1. La7Rh5 [#8]: PBEsol with the coupling to phonons Sommerfeld coefficient 33.39 mJ/(mol K²)